Q: What does HSE06 give for a sheet of BiSbTe3 in R3m (3 layers)?
A: The computed smallest direct gap is 0.551 eV.

Q: What does PBEsol give for Si7C in P-43m?
A: The lattice constant a is 5.167 Å.

Task: estimate the HSE06@PBE result for a (010)-oriented Ga5AlP6 surface in Cm (17.5 Å film).
Answer: computed smallest direct gap 2.213 eV

Q: What does PBE give for a (11-20)-oriented CrN surface in P-6m2 (6.6 Å film) (remark: doubtful)?
A: The E_vac − EF is 4.50 eV.

Task: estimate the LDA result for a (010)-oriented Ge2N2O surface in Cmc21 (5.8 Å film).
Answer: electron affinity 5.19 eV

Experiment gives TiO2 (brookite, Pbca) a mean surface energy of 1 J/m² (calorimetry).
Q: What does Buckingham (force field) give for the (010) surface of brookite TiO2 in Pbca (13.8 Å film)?
A: The γ_surf is 2.18 J/m2.

Q: What does PET-OMat-S (machine-learned potential) give for CuCo in P-6m2?
A: The average volume per atom is 11.3 Å^3/atom.

Task: estimate the PBEsol result for O substituting for N (site 2 of 6) in HfTi4VN6 in P3m1 (16.7% O).
Answer: electronic density of states near the Fermi level (within about 0.4 eV) 0.471 states/eV per atom